First-principles data

| compound | case | method | remark | result |
|---|---|---|---|---|
| Ru(0001), with a quarter layer of O in hcp hollows (2×2) | F atom (bonded to Si, and to Ru of the surface) of intact adsorbed SiMe3F, coverage 0.99 per nm² | r2SCAN on r2SCAN+rVV10 geometries | - | ground-state partial charge on F from Bader analysis -0.86 e; final-state partial charge on F from Bader analysis, including the charge of the core hole -0.09 e; Bader electrons gained by the adsorbate upon core-hole creation (overestimates the charge transfer) 0.18 |
| rutile tin(IV) oxide | vacancy–zinc defect pair (V_O–Zn_Sn), charge 0, atom: Sn with 5 O at 1.95 to 2.04 Å, 2.3 Å from the defect | r2SCAN ΔSCF | such values missed their lab check, which had only other elements | Sn 3d binding energy shift with respect to the pristine bulk 0.56 eV; Sn 3d BE shift due to initial-state effects, relative to the perfect lattice 0.62 eV; final-state contribution to the Sn 3d core-level shift relative to the perfect crystal -0.06 eV |